Simulation summary

Calculations on a neutral Te monovacancy (site 4 of 6) in Cd2ZnTe3 (space group Pm) (24-atom host supercell, chemical potentials taken from the elemental phases) with revTPSS (remark: doubtful: it includes the strain energy of another functional's geometry) yield an E_form of 2.6 eV.
With r2SCAN+SOC, we obtain for a Sc6RuGa2(10-10) slab (space group P-62m) (t_film = 13.2 Å) (remark: doubtful: it includes the strain energy of another functional's geometry) a surface energy of 1.3 J m⁻².
Calculations on a P-for-O substitution (next to 4 Ta) in Mg3Ta6O11 (space group P-3m1) (substitution level 1/22) with HSE06 (remark: doubtful: it includes the strain energy of another functional's geometry) yield a ΔE_sub of 6.8 eV.
Calculations on the (110) surface of TiCo2Si (space group Fm-3m) (4.0 Å film) with r²SCAN yield a mean nearest-neighbour (NN) spacing of 2.355 angstrom, a slab thickness between the outermost nuclei of 2.255 angstrom and a minimum interatomic distance of 2.352 angstrom.
With OFR2, we obtain for a neutral Sn monovacancy (site 4 of 4) in Sn4S7Te (space group Pm) (24-atom host supercell, chemical potentials taken from the elemental phases) (remark: doubtful: it includes the strain energy of another functional's geometry) an E_form of 3.4 eV.
With r²SCAN, we obtain for N substituting for O in Be2BO3F (space group R-3c) (1 in 18) a net spin magnetisation per cell of 1 Bohr magnetons and a largest single-site spin moment (m_max) of 0.494 Bohr magnetons.
With r2SCAN+D3(BJ), we obtain for a Sc6S5(110) slab (space group C2/m) (t_film = 5.2 Å) a N(E) within ~0.2 eV of EF of 0.747 states/eV per atom.
Calculations on S substituting for O (next to 4 Eu) in Eu2Sn2O7 (space group Fd-3m) (1 in 28) with PBEsol yield a N(E) within ~0.4 eV of EF of 0.785 states/eV per atom, a spin polarisation near the Fermi level of 99.83 %, a net spin magnetisation per cell of 48 Bohr magnetons and a largest single-site spin moment (m_max) of 6.079 Bohr magnetons.
With r²SCAN, we obtain for a (110)-oriented slab of RuCo2Al (thickness ~8 Å, Ti replacing the outermost Al atoms) (remark: doubtful) a magnetic moment per atom of 1.0 μ_B/atom.
Calculations on a Sn-for-Co substitution (12-fold site) in Co2Al5 (space group P63/mmc) (substitution level 1/8) with r²SCAN yield a ΔE_sub of 4.2 eV.
With r2SCAN+SOC, we obtain for Ca substituting for La in LaZnSbS (space group R-3m) (1 in 8) (remark: doubtful: it includes the strain energy of another functional's geometry) a ΔE_sub of 1.3 eV.
Calculations on CuGaSn2O6 (space group R3) with BEEF-vdW yield a N(E) within ~0.4 eV of EF of 0.611 states/eV per atom.
Calculations on neutral antisite Al on the Au sublattice in Ti3AuAl2 (space group P4/mmm) (24-atom host supercell, chemical potentials taken from the elemental phases) with PET-MAD-S 1.6 (machine-learned potential) yield an E_form of -0.5 eV.
With PBEsol, we obtain for Sc3CoPd2 (space group P4/mmm) a unit-cell parameter a of 3.162 angstrom and a unit-cell parameter c of 9.885 angstrom.
With LDA, we obtain for a LaScPd2(110) slab (space group P4/mmm) (t_film = 9.5 Å) (remark: doubtful: it includes the strain energy of another functional's geometry) a surface energy of 1.1 J m⁻².
With HSE06, we obtain for Nb4CrN5 (space group I4/m) a magnetic moment per atom of 0.3 μ_B/atom.
With HSE06, we obtain for a neutral Mg monovacancy (next to 1 Ag, 4 Au, 6 Mg and 3 Rh) in Mg4RhAu2Ag (space group R-3m) (simulation box of 32 atoms) a N(E) within ~0.4 eV of EF of 0.292 states/eV per atom.
With r2SCAN+rVV10, we obtain for a substitutional vanadium atom in fcc copper (V doping level: 6.25%) a N(E) within ~0.4 eV of EF of 0.378 states/eV per atom, a spin polarisation near the Fermi level of 10.10 %, a net spin magnetisation per cell of 2.905 Bohr magnetons and a largest single-site spin moment (m_max) of 2.060 Bohr magnetons.
With r²SCAN, we obtain for KH2N (space group P21212) a unit-cell parameter a of 4.588 angstrom, a length of lattice vector b of 5.407 angstrom and a unit-cell parameter c of 4.114 angstrom.
Calculations on cobaltite (cobalt arsenic sulfide) with LDA (remark: doubtful: it includes the strain energy of another functional's geometry) yield a ΔEf of -0.6 eV atom⁻¹.
Calculations on In2SbSe (space group P4/mmm) with r2SCAN+SOC yield a N(E) within ~0.4 eV of EF of 0.304 states/eV per atom.
With LDA, we obtain for a (100)-oriented slab of ZrAu2 (thickness ~7 Å, Ag replacing the outermost Au atoms) a theoretical band gap of 0.0 eV.
Calculations on a Ga-for-In substitution (site 3 of 5) in In5AlN5As (space group P1) (substitution level 1/10) with SG4 (remark: doubtful: it includes the strain energy of another functional's geometry) yield a ΔE_sub of -0.2 eV.
With MACE-MPA-0 (machine-learned potential), we obtain for a vanadium-for-Mn substitution in Mn2Ga5 (space group P4/mbm) (substitution level 1/12) a ΔE_sub of -0.1 eV.